Ta2Mo2S3Se5 [#156], neutral S antisite on the Se site (S_Se) (site 1 of 5), 48-atom host supercell; TM; density of electronic states g(E) within roughly 0.4 eV on either side of the Fermi level: 0.364 states/eV per atom
Nb3WSi2C6 [#156]; HSEsol; density of electronic states g(E) within roughly 0.4 eV on either side of the Fermi level: 0.304 states/eV per atom
Ge2Si2C [#44], B incorporated on the Si sublattice (B_Si) (site 1 of 4), substitution level 1/20; r2SCAN+SOC; density of electronic states g(E) within roughly 0.4 eV on either side of the Fermi level: 0.091 states/eV per atom
Y2ScNiCu2Al3 [#38], neutral Al self-interstitial (Al_i), 36-atom host supercell; GGA-PBEsol; density of electronic states g(E) within roughly 0.4 eV on either side of the Fermi level: 0.621 states/eV per atom